DFT results

compound  method  remark  spin-up channel area-specific resistance [fΩ m²]  spin-resolved specific resistance (spin down) [fΩ m²]
boundary in a bicrystal of WC-type TaN twinned on (22-43)  LDA + Landauer transport  the same calculation in r2SCAN missed its lab check on pure metals' clean boundaries; sensitive to the cell, as the crystal has few channels; its magnetic state is unsure  135  135
Σ17 (223) twin boundary in B20 CoSi  LDA + Landauer transport  the same calculation in r2SCAN missed its lab check on pure metals' clean boundaries; a lower structure may exist; sensitive to the cell, as the crystal has few channels; its magnetic state is unsure  35.2  35.2